DFT results

At the r²SCAN+rVV10 level, the reaction H* + H* → H2(g) (recombinative desorption) at two neighbouring top atoms (Si-H and Si-H) on H-covered Si(111) (1.15 nm² cell) shows a TS distance between the two H atoms that become bonded of 0.83 Å, a transition-state interatomic distance of the Si–H bond broken in the reaction, smaller of two values of 2.19 Å, a R(Si-H) in the transition-state geometry, longer of the two bonds broken of 2.19 Å and a lower limit of the transition-state imaginary frequency of 484 1/cm. According to r²SCAN+rVV10, the reaction H* + H* → H2(g) (recombinative desorption) at two neighbouring atoms of a step's edge (Si-H and Ge-H) on H-covered Si(001)-2×1 with unrebonded SB steps (in-plane supercell area 4.73 nm²) has a TS distance between the two H atoms that become bonded of 0.78 Å, a TS bond length of the Si–H bond that is cleaved of 2.41 Å, a TS bond length of the Ge–H bond that is cleaved of 2.49 Å and a lower limit of the transition-state imaginary frequency of 87 1/cm.